First-principles data

Q: What does r2SCAN+rVV10 give for NiCuYS4 in P-1?
A: The formation energy per atom is -1.06 eV/atom.

Task: estimate the PBEsol result for AlFe3NbHf in R3m.
Answer: formation energy per atom -0.34 eV/atom

Q: What does r²SCAN give for CuFe5N4 in P1?
A: The formation energy per atom is 0.09 eV/atom.

Q: What does r²SCAN give for AgHf2O6B in P321?
A: The formation energy per atom is -2.72 eV/atom.

Task: estimate the r2SCAN+rVV10 result for HfYLaSe5 in P4/nmm.
Answer: formation energy per atom -1.72 eV/atom

Q: What does r²SCAN give for Mn3YC in Pm-3m?
A: The formation energy per atom is 0.05 eV/atom.

Q: What does r²SCAN give for Rh2ZnO5 in Pmn2_1?
A: The formation energy per atom is -1.11 eV/atom.

Task: estimate the r²SCAN result for Pt2BaO5 in C2/m.
Answer: formation energy per atom -1.36 eV/atom

Q: What does r2SCAN+U give for TiAgO2 in R-3m?
A: The formation energy per atom is -2.19 eV/atom.

Task: estimate the r²SCAN result for GaIr2OsMn4 in I-4m2.
Answer: formation energy per atom -0.24 eV/atom

Q: What does r²SCAN give for Re2TaC2 in R-3m?
A: The formation energy per atom is -0.15 eV/atom.

Q: What does r2SCAN+U give for TiPdCoO6 in P2/c?
A: The formation energy per atom is -1.54 eV/atom.

Q: What does r²SCAN give for AlV9Ti6 in Pm-3m?
A: The formation energy per atom is -0.13 eV/atom.

Q: What does r²SCAN give for ScSrO2 in Pmn2_1?
A: The formation energy per atom is -3.11 eV/atom.

Q: What does r2SCAN+U give for Ta10Cu9F60 in P-1?
A: The formation energy per atom is -3.00 eV/atom.

Task: estimate the r²SCAN result for ZrGa2O5 in C2/c.
Answer: formation energy per atom -2.52 eV/atom